| compound | space group | system | theory | remark | result |
|---|---|---|---|---|---|
| MnPt4CoNi3 | Imm2 | +2% biaxial strain in the (001) plane | GGA-PBEsol | - | net magnetic moment 0.89 μB/atom |
| PtHf₃Se₈ | P-3m1, trigonal | -4.5% biaxial strain in the (0001) plane | HSE06+D3(BJ) | - | calculated smallest direct gap 1.723 eV |
| PtCoRuNb | Pmmm, orthorhombic | -1.5% biaxial strain in the (001) plane | HSE | - | density of states within about 0.2 eV of the Fermi level 0.279 states/eV per atom; mean Fermi velocity 6.843 10⁵ m/s |
| PtTaTe₄ | P2/m, monoclinic | - | LDA | - | calculated band gap 0.00 eV |
| MgAg2TeSe4 | Imma | Imma order with 46% unlike pairs | r²SCAN | - | lattice constant a 7.919 Å; lattice constant b 8.024 Å; lattice constant c 11.27 Å; density 6.339 g/cm³; mean distance to the nearest neighbour 2.783 Å |
| K4Co7O16 | P21 | - | r²SCAN | - | density 4.110 g/cm³; mean distance to the nearest neighbour 1.906 Å; lattice constant b 9.354 Å; β of the conventional cell 90.19 °; mean distance from the K site to its first shell of neighbours 2.599 Å |
| MnNb₂ | I4/mmm, tetragonal | - | r²SCAN | - | elastic constant C13 147.6 GPa; elastic constant C33 307.5 GPa; elastic constant C44 69.88 GPa; Poisson's ratio (Hill average) 0.340; longitudinal speed of sound in a polycrystal 6.002 km/s; transverse speed of sound in a polycrystal 2.953 km/s |
| Al₂CuAgS₄ | I-42m, tetragonal | +1.5% biaxial strain in the (001) plane, other dimensions held | HSE | - | calculated band gap 2.48 eV |
| AlIr₆Zn₅ | Immm, orthorhombic | +2% uniaxial strain along [100], other dimensions held | GGA-PBEsol | - | density of states within about 0.4 eV of the Fermi level 0.742 states/eV per atom; energy relative to the unstrained cell 6.345 meV/atom; uniaxial stress, positive in tension 7.362 GPa |
| Sb₂Sc₂Se₃Te₃ | R3m, rhombohedral | - | rev-vdW-DF2 | doubtful: the gap is so narrow that the bands may be inverted | mean electron effective mass 0.66 m_e |
| Ti₃Cu₂O₈ | C2/m, monoclinic | - | HSE | - | calculated band gap 3.10 eV |
| Sn₂PbBaO₆ | Pmm2, orthorhombic | -3% biaxial strain in the (010) plane | r²SCAN | - | mean electron effective mass 0.27 m_e |
| AlInCaSe₄ | I-4, tetragonal | +2% biaxial strain in the (100) plane | GGA-PBEsol | - | mean electron effective mass 0.26 m_e |
| Ni₂Pb₃O₅ | Cmmm, orthorhombic | - | GGA-PBEsol | - | density of states within about 0.2 eV of the Fermi level 0.565 states/eV per atom; spin polarisation near the Fermi level -27.52 %; largest spin moment on one atom 0.214 μB |
| TaK₃SeTe₃ | Cm, monoclinic | Cm order with 44% unlike pairs | HSE | - | formation energy -0.98 eV/atom |
| cubic perovskite TaSrO₃ | Pm-3m, cubic | - | GGA-PBEsol | - | volume 13.0 Å³/atom |